Computed values

Formula, System, Functional, Remark, Result
amorphous Si3N4 with 4.3 NH2 and 4.3 NH per nm², "bis(acetylacetonato)dioxomolybdenum adsorbed on a full inhibitor layer of acetic acid (bound by AcOH + NH2* → C2H3O2* + NH3; 4.3 per nm²), 1.16 nm² cell, gas at 10 Pa", transition-state theory on ωB97M-V//r2SCAN+rVV10, not checked against measurements; one patch of a glass that a learned potential made; the slab has a lower form; with estimated vibrations, "log10(equilibrium coverage) of the molecularly adsorbed species at 250 °C, as a fraction of sites and with reactions neglected -4.9"
"aqueous conversion of [Ga(C2H6O2)(H2O)4]³⁺ (octahedral, singlet, ligand bound by 2 alcohol OH, protonated at coordinated alcohol O ×2) to [Ga(C2H6O2)(H2O)5]³⁺ (octahedral, singlet, ligand bound by 1 alcohol OH, protonated at alcohol O and coordinated alcohol O)", "balanced by liquid water; ligand, in any protonation state: ethylene glycol", ωB97M-V/SMD//B3LYP-D4 with no outer waters, not checked against measurements, standard Gibbs free energy change at 25 °C -6.5 kJ/mol